First-principles data

Formula	Space group	Case	Method	Result
ruthenium iridium silicide RuIr2Si2	P-3m1	Au dopant on an Ir site (Au_Ir), 1 in 12	DFT (r2SCAN)	lattice constant a 3.972 Å; lattice constant c 5.158 Å; mean distance from the doped site to its 11 nearest neighbours 2.726 Å; change in volume per atom 0.761 %
Ni2CuSn4 intermetallic	R-3m	-	DFT (r2SCAN)	lattice constant a 4.177 Å; lattice constant c 25.90 Å; density 8.347 g/cm³; mean distance to the nearest neighbour 2.574 Å; shortest distance between two atoms 2.496 Å
Ca2Mg3Pd intermetallic	R-3m	Zn dopant on a Mg site (Zn_Mg), 8.33% Zn	DFT (r2SCAN)	lattice constant a 5.936 Å; lattice constant c 14.22 Å; mean distance from the doped site to its 12 nearest neighbours 3.148 Å; change in volume per atom -2.195 %
barium iron hydride BaFe2H6	P6/mmm	-	DFT (r2SCAN)	lattice constant a 4.557 Å; lattice constant c 5.156 Å; density 4.569 g/cm³; mean distance to the nearest neighbour 1.816 Å; shortest distance between two atoms 1.702 Å